Calculated properties

| Formula | Symmetry | Theory | Remark | Result | lab value |
|---|---|---|---|---|---|
| Y2MnGa6 | Fm-3m, #225 | r2SCAN | metallic, and in good metals electrons carry most of the heat | Pugh ratio (K/G) 1.87; longitudinal sound velocity 4.67 km/s; transverse speed of sound 2.61 km/s; Debye sound velocity v_D 2.91 km/s; Debye temperature 327 K; amorphous limit of the lattice thermal conductivity 0.79 W m⁻¹ K⁻¹ | - |
| FeVO4 | I-4 | HSE06 | - | calculated band gap E_g 3.9 eV | FeVO4 (P-1): optical gap = 2.1 eV |
| RbLiSbCl6 | P312, #149 | r²SCAN+rVV10 | - | Sb-projected spin moment magnitude from a calculation with spin-orbit coupling 0.19 μB | - |
| C26H36N4O8Zn | P-1 | r²SCAN+rVV10 | - | effective mass of holes at 5° to the c-axis 1.7 m_e; hole effective mass m_h* at 6° from [010] 3.2 m_e | - |